Simulation summary

According to DFT-LDA, the Al₂Ti(001) surface [I4₁/amd, #141] (thickness t = 6.0 Å) has a workfunction of 4.5 eV. According to DFT-LDA, the hexagonal tantalum disilicide(0001) surface (thickness t = 6.5 Å) has a workfunction of 4.4 eV. When TaSi2 (P6222) is measured, the work function is 4.71 eV (298 K). At the DFT (PBE) level, an atomically thin sheet of HfSSe₃Sn shows a workfunction of 6.1 eV. At the DFT (PBEsol) level, the (11-20) surface of gamma-MoC [P-6m2] (4.3 Å film) shows a workfunction of 4.3 eV. Measurements on MoC (phase not stated) find a work function of 3.8 eV. At the DFT-LDA level, the ordered Sc₀.₈In₀.₂N(100) surface [C2/m, #12] (thickness t = 9.2 Å) shows a workfunction of 3.8 eV. At the DFT (r2SCAN) level, the TiW(100) surface [Cmmm, #65] (thickness t = 6.3 Å) shows a workfunction of 3.8 eV. According to revPBE, the (010) surface of AgCu2Sn [P21/m] (4.5 Å film) has a workfunction of 4.2 eV. According to DFT (PBEsol), the (100) surface of Sr4BiSb [I4mm] (10.0 Å film) has a workfunction of 2.4 eV. According to DFT (PBEsol), the (010) surface of CoNiGeSi [Pmn21] (10.7 Å film) has a workfunction of 4.8 eV. At the optB88-vdW level, the (100) surface of TaNbAsP [Imm2] (8.4 Å film) shows a workfunction of 5.0 eV. At the DFT (r2SCAN) level, an atomically thin sheet of SeTeZr [P3m1, #156] (1 ML) shows a workfunction of 5.0 eV. At the DFT (PBE) level, the orthorhombic platinum silicide(001) surface [Pnma, #62] (thickness t = 6.0 Å) shows a workfunction of 4.7 eV. Experimentally, PtSi (Pnma) has a work function of 5.4 eV (300 K). At the DFT (PBE) level, the (0001) surface of trigonal Te [P3121] (4.0 Å film) shows a workfunction of 4.1 eV. Measurements on Te (hexagonal, P3121) find a work function of 4.95 eV. At the PBE+D2 level, the δ-Al₃Ni₂(0001) surface [P3̄m1, #164] (thickness t = 19.6 Å) shows a workfunction of 4.2 eV. According to DFT (r2SCAN), the 6R-calcium disilicide(112̄0) surface [R3̄m, #166] (thickness t = 5.8 Å) has a workfunction of 3.7 eV. At the DFT (PBE) level, a (101) slab of FeNi (roughly 8 Å in thickness, outermost Fe sites occupied by Pt) shows a workfunction of 5.2 eV.